Simulation summary

At the DFT (PBEsol) level, Cd3 S2 Se1 (space group Cm, #8) (-0.75% biaxial strain in the (100) plane) shows an atomic volume of 25.8 Å³/atom. According to r2SCAN+rVV10, C2 Ge2 Si3 Zr1 (space group P3m1, #156) (remark: doubtful: it includes the strain energy of another functional's geometry) has a ΔH$_{f}$ of 0.08 eV per atom. According to DFT (PBEsol), As2 Ni1 Sn1 (space group R3m, #160) has an electronic DOS in a window of about ±0.2 eV centered on the Fermi energy of 0.627 states/eV per atom and a mean Fermi speed of 5.163 10⁵ m/s. According to GFN1-xTB (tight binding), ordered Ge$_{0.875}$Si$_{0.125}$ (space group Pmm2, #25) (+3% biaxial strain in the (100) plane) has a strain energy per atom of 16.42 meV per atom and a direction-averaged in-plane stress σ$_{ip}$ (positive for tension) of 3.537 GPa. According to DFT (PBE), Mn1 Se1 (space group I-4m2, #119) has an a-axis lattice constant of 4.143 Å, a unit-cell parameter c of 5.700 Å, a theoretical density of 4.544 g cm⁻³ and a mean nearest-neighbour distance of 2.515 Å. In experiments on Mn1 Se1 (cubic, Fm-3m), the density is 5.45 g/cm³ (298 K). According to DFT (PBE), Cd2SeTe (space group R3m) (on the lattice of Hg2SeTe) has a mean nearest-neighbour distance of 2.750 Å and an average nearest-neighbor distance at the 4-coordinate Cd site of 2.799 Å. At the DFT (PBEsol) level, InGa2SbBi2 (space group P3m1) (+0.75% biaxial strain in the (0001) plane) shows an atomic volume of 33.1 Å³/atom. At the DFT (PBEsol) level, Na3AsSe4 (space group P-421c) (remark: doubtful: it includes the strain energy of another functional's geometry) shows a ΔH$_{f}$ of -0.67 eV per atom.